First-principles data

compound; case; theory; remark; C_Q(⁶⁷Zn) [MHz]
amorphous oxide with a metal composition of In:Ga:Zn = 2:1:3; "Zn atom (bonded to 4 O; 3.67 Å from the defect) at an O vacancy (charge 0; the missing O was bonded to 1 In, 1 Ga and 2 Zn; nearest metals Zn at 1.6 Å, Zn at 1.6 Å, In at 2.0 Å, Ga at 2.3 Å and Zn at 3.3 Å)"; LAK on r2SCAN geometries; "such values missed their lab check; a learned potential made the glass"; 20.4
amorphous Ga-Zn mixed oxide with a molar Ga-to-Zn ratio of 1:2; "Zn atom (bonded to 4 O; 2.40 Å from the defect) at an O vacancy (charge +2; the missing O was bonded to 1 Ga and 3 Zn; nearest metals Ga at 2.1 Å, Zn at 2.4 Å, Zn at 2.4 Å, Zn at 2.6 Å and Zn at 3.3 Å)"; HSE06 on r2SCAN geometries; "such values missed their lab check; a learned potential made the glass; includes a lasting rearrangement of the glass"; 15.0